- lime (CaO): PBEsol formation energy per atom -3.06 eV/atom [experiment: formation enthalpy -635.5 kJ/mol (NaCl type)]
- niobium triselenide (P21/m): PBEsol formation energy per atom -0.73 eV/atom
- RhSn2 (I4/mcm): vdW-DF2 formation energy per atom -0.15 eV/atom
- zinc-blende BeSe (F-43m): optB88-vdW formation energy per atom -0.89 eV/atom
- AgBiP2Se6 (R-3): MS2 formation energy per atom -0.17 eV/atom
- cubic barium difluoride (Fm-3m): PET-OMat (a learned potential that was trained on PBE), at its own relaxed structure and not DFT's formation energy per atom -3.86 eV/atom [experiment: formation enthalpy -287.7 kcal/mol]
- monoclinic caesium dihydrogen phosphate (P21/m): optB86b-vdW formation energy per atom -1.91 eV/atom [experiment: formation enthalpy -374 kcal/mol (298 K)]
- chalcopyrite zinc germanium diarsenide: RPBE formation energy per atom -0.14 eV/atom [experiment: formation enthalpy -73.2 kJ/mol]